Calculations on Si-site S at the symmetric tilt grain boundary with (114) boundary plane and [1-10] tilt axis in C11b MoSi2 (one solute atom per 0.81 nm²) with GGA-PBEsol (remark: not checked against measurements; the fracture surfaces are metastable) yield a solute-induced change in the work of separation per solute atom in the Rice-Wang model, solute staying where cleavage leaves it (negative = embrittling) of -1.50 eV.
Calculations on ruthenium impurity at the CSL Σ9 (114)[1-10] symmetric tilt boundary in fcc iridium (one solute atom per 1.25 nm²) with GGA-PBEsol (remark: only its sign in r2SCAN was checked against measurements; the parted cell's thin grains changed as it relaxed) yield a ΔW_sep per solute atom (Rice-Wang), solute at the most stable site of either fracture surface, negative for embrittlement of -0.10 eV.
Calculations on Co substituting for Si at the (113) twin boundary in C54 TiSi2 (one solute atom per 0.72 nm², with a the shortest axis and c the longest) with r²SCAN (remark: not checked against measurements; the fracture surfaces are metastable; a lower, rearranged form isn't counted; may depend strongly on the coverage) yield a ΔW_sep per solute atom (Rice-Wang), solute at the most stable site of either fracture surface, negative for embrittlement of 0.65 eV, a segregation-induced change in ideal work of fracture per unit area, solute at its most stable site on either fracture surface of 0.15 J m⁻² and an energy to transfer the solute from a substitutional site in bulk TiSi2 to its most stable site on either fracture surface of -1.85 eV.
Calculations on Zr at the Σ13 (431)[-111] symmetric tilt grain boundary in bcc Mo (one solute atom per 1.01 nm²) with GGA-PBEsol (remark: only its sign in r2SCAN was checked against measurements) yield a ΔW_sep per solute atom (Rice-Wang), solute at the most stable site of either fracture surface, negative for embrittlement of -0.22 eV.
With r²SCAN, we obtain for Ru at the Σ17(410)[001] STGB in fcc Cu (one solute atom per 0.79 nm²) (remark: only its sign was checked against measurements) a ΔW_sep per solute atom (Rice-Wang), solute at the most stable site of either fracture surface, negative for embrittlement of 0.25 eV and a segregation-induced change in ideal work of fracture per unit area, solute at its most stable site on either fracture surface of 0.05 J m⁻².
Calculations on cobalt segregated at the Mo(110)∥N-terminated wz-AlN(000-1) coincidence interface (one solute atom per 0.84 nm², matched at 6:5 surface cells, rotated by 19.5°, AlN strained by 1.4% and -0.6%) with GGA-PBEsol (remark: the same calculation in r2SCAN missed its lab check; an idealized interface, with no sites tried inside the AlN; includes a transfer of charge that parted faces wouldn't have) yield a Rice-Wang change in cleavage work per impurity atom (negative when embrittling), impurity left on the AlN side of the cleaved interface of -1.28 eV.
Calculations on Mo substituting for Ti at the coherent interface of C54 TiSi2(001) with O-terminated α-quartz SiO2(0001) (one solute atom per 0.59 nm², matched at 1:1 surface cells, rotated by 0.1°, SiO2 strained by -2.9% and -3.4%, with a the shortest axis and c the longest) with GGA-PBEsol (remark: the same calculation in r2SCAN missed its lab check; an idealized interface, with no sites tried inside the SiO2; the conductor would break within itself first; the fracture surfaces are metastable; the bare oxygen-rich face may have a lower form) yield a Rice-Wang change in cleavage work per impurity atom (negative when embrittling), impurity left on the TiSi2 side of the cleaved interface of -0.18 eV.
With r²SCAN, we obtain for B-doped Σ9 (221)[1-10] symmetric tilt grain boundary in bcc W (one solute atom per 0.90 nm²) (remark: only its sign was checked against measurements) a ΔW_sep per solute atom (Rice-Wang), solute at the most stable site of either fracture surface, negative for embrittlement of 0.61 eV and a segregation-induced change in ideal work of fracture per unit area, solute at its most stable site on either fracture surface of 0.11 J m⁻².
With GGA-PBEsol, we obtain for substitutional Mn on an Mo site at the coincidence interface between tetragonal MoSi2(110) and Si-terminated cubic 3C-SiC(111) (one solute atom per 0.71 nm², matched at 4:9 surface cells, rotated by 0.1°, SiC strained by -2% and -2.3%) (remark: the same calculation in r2SCAN missed its lab check; an idealized interface, with no sites tried inside the SiC) a Rice-Wang change in cleavage work per impurity atom (negative when embrittling), impurity left on the MoSi2 side of the cleaved interface of 0.44 eV.
With RPBE, we obtain for Ti substituting for Al at the coincidence interface of RuAl(110) with Si-terminated 3C-SiC(111) (one solute atom per 1.64 nm², matched at 13:20 surface cells, rotated by 16.1°, SiC strained by 0.8% and -1.3%) (remark: the same calculation in r2SCAN missed its lab check; an idealized interface, with no sites tried inside the SiC) a Rice-Wang change in cleavage work per impurity atom (negative when embrittling), impurity left on the RuAl side of the cleaved interface of 0.02 eV.
Calculations on Cl at the (20-21)[1-210] symmetric tilt grain boundary in hcp Ru (one solute atom per 0.72 nm²) with r²SCAN (remark: only its sign was checked against measurements; the host has moments that may be an artifact) yield a ΔW_sep per solute atom (Rice-Wang), solute at the most stable site of either fracture surface, negative for embrittlement of -5.07 eV and a segregation-induced change in ideal work of fracture per unit area, solute at its most stable site on either fracture surface of -1.13 J m⁻².
Calculations on Mg solute at the Rh(111)∥BLG coincidence-lattice interface (one solute atom per 0.81 nm², matched at 13:16 surface cells, rotated by 13.9°, graphene strained by -1.6% and -1.6%) with rev-vdW-DF2 (remark: the same calculation in r2SCAN missed its lab check; an idealized interface, with no sites tried inside the graphene) yield a change in ideal cleavage energy per impurity atom with the impurity staying on graphene (Rice–Wang, negative if weakening) of 2.62 eV.
Calculations on C interstitial segregant at the (112)[1-10] symmetrical tilt grain boundary in C11b-type WSi2 (one solute atom per 0.82 nm²) with RPBE (remark: not checked against measurements) yield a ΔW_sep per solute atom (Rice-Wang), solute at the most stable site of either fracture surface, negative for embrittlement of -1.30 eV.
With GGA-PBEsol, we obtain for Ru substituting for Sc at the coincidence interface of Al3Sc(111) with Ti(0001) (one solute atom per 0.87 nm², matched at 1:4 surface cells, rotated by 0°, Ti strained by -1.6% and -1.6%) (remark: the same calculation in r2SCAN missed its lab check; an idealized interface, with no sites tried inside the Ti; the conductor would break within itself first) a change in Griffith work of interfacial separation per solute atom (Rice-Wang, negative if embrittling), solute on the titanium fracture surface of 2.22 eV.
With RPBE, we obtain for Ag at the coincidence boundary between Ru (0001) and 3C-SiC (111) terminated by Si (one solute atom per 0.76 nm², matched at 4:3 surface cells, rotated by 30°, SiC strained by 1.4% and 1.4%) (remark: the same calculation in r2SCAN missed its lab check; an idealized interface, with no sites tried inside the SiC; includes a transfer of charge that parted faces wouldn't have) a Rice-Wang change in cleavage work per impurity atom (negative when embrittling), impurity left on the SiC side of the cleaved interface of -1.25 eV.
Calculations on W at the Ir(111)/bcc Ta(110) coincidence interface (one solute atom per 0.77 nm², matched at 6:5 surface cells, rotated by 19.5°, Ta strained by 0.8% and -1.3%) with RPBE (remark: the same calculation in r2SCAN missed its lab check; an idealized interface, with no sites tried inside the Ta; the conductor would break within itself first) yield a change in Griffith work of interfacial separation per solute atom (Rice-Wang, negative if embrittling), solute on the iridium fracture surface of -0.47 eV.
With r²SCAN, we obtain for tungsten at the coincidence interface of copper (111) with silicon-terminated 3C-SiC(111) (one solute atom per 0.72 nm², matched at 13:9 surface cells, rotated by 13.9°, SiC strained by -1.4% and -1.4%) (remark: this method missed its lab check; an idealized interface, with no sites tried inside the SiC; the conductor would break within itself first; includes a transfer of charge that parted faces wouldn't have) a Rice-Wang change in cleavage work per impurity atom (negative when embrittling), impurity left on the SiC side of the cleaved interface of 1.31 eV and a solute effect on work of separation, ΔW_sep per unit area, solute on the SiC cleavage surface of 0.29 J m⁻².
Calculations on the P-for-Sc substitution at the coincidence-type interphase boundary between (111)-oriented Al3Sc and (0001)-oriented Ru (one solute atom per 0.87 nm², matched at 3:13 surface cells, rotated by 16.1°, Ru strained by 2.7% and 2.7%) with RPBE (remark: the same calculation in r2SCAN missed its lab check; an idealized interface, with no sites tried inside the Ru; the conductor would break within itself first) yield a Rice-Wang change in cleavage work per impurity atom (negative when embrittling), impurity left on the Al3Sc side of the cleaved interface of 0.79 eV.
Calculations on Ti_Ru substitutional defect at the coincidence-site interface of RuAl(110) and TiN(111) with N termination of TiN (one solute atom per 1.64 nm², matched at 13:21 surface cells, rotated by 11.3°, TiN strained by 1.7% and -1.2%) with r²SCAN (remark: this method missed its lab check; an idealized interface, with no sites tried inside the TiN; the host has moments that may be an artifact) yield a Rice-Wang change in cleavage work per impurity atom (negative when embrittling), impurity left on the RuAl side of the cleaved interface of 1.60 eV and a solute effect on work of separation, ΔW_sep per unit area, solute on the RuAl cleavage surface of 0.16 J m⁻².
Calculations on substitutional As on an Si site at the coincidence interface between tetragonal MoSi2(110) and TiN(001) (one solute atom per 1.06 nm², matched at 6:12 surface cells, rotated by 1.7°, TiN strained by 2.7% and -3.8%) with GGA-PBEsol (remark: the same calculation in r2SCAN missed its lab check; an idealized interface, with no sites tried inside the TiN) yield a Rice-Wang change in cleavage work per impurity atom (negative when embrittling), impurity left on the MoSi2 side of the cleaved interface of -0.17 eV.
With RPBE, we obtain for Ru at the Cu(111)/Ta-terminated rock-salt TaN(111) coincidence interface (one solute atom per 0.72 nm², matched at 13:9 surface cells, rotated by 13.9°, TaN strained by -2.3% and -2.3%) (remark: the same calculation in r2SCAN missed its lab check; an idealized interface, with no sites tried inside the TaN; the partner has distorted; the conductor would break within itself first) a Rice-Wang change in cleavage work per impurity atom (negative when embrittling), impurity left on the TaN side of the cleaved interface of -0.62 eV.
With GGA-PBEsol, we obtain for Zr substituting on the Al site at the (211) twin interface in the θ phase CuAl2 (one solute atom per 0.74 nm²) (remark: not checked against measurements) a ΔW_sep per solute atom (Rice-Wang), solute at the most stable site of either fracture surface, negative for embrittlement of 0.41 eV.
With RPBE, we obtain for interfacial H at coincident Ru(0001)/low-quartz SiO2(0001) (O-terminated) (one solute atom per 0.82 nm², matched at 13:4 surface cells, rotated by 13.9°, SiO2 strained by -0.9% and -0.9%) (remark: the same calculation in r2SCAN missed its lab check; an idealized interface, with no sites tried inside the SiO2; includes a shift of the silica, which depends on the coverage; the fracture surfaces are metastable; the bare oxygen-rich face may have a lower form) a change in Griffith work of interfacial separation per solute atom (Rice-Wang, negative if embrittling), solute on the ruthenium fracture surface of 0.32 eV.
With r²SCAN, we obtain for Mn on Si at the coincident-site interface of tetragonal MoSi2 (110) and β Si3N4 (0001) (one solute atom per 0.53 nm², matched at 3:1 surface cells, rotated by 29.9°, Si3N4 strained by 3.1% and 2.8%) (remark: this method missed its lab check; an idealized interface, with no sites tried inside the Si3N4; the fracture surfaces are metastable) a Rice-Wang change in cleavage work per impurity atom (negative when embrittling), impurity left on the MoSi2 side of the cleaved interface of -0.21 eV and a solute effect on work of separation, ΔW_sep per unit area, solute on the MoSi2 cleavage surface of -0.06 J m⁻².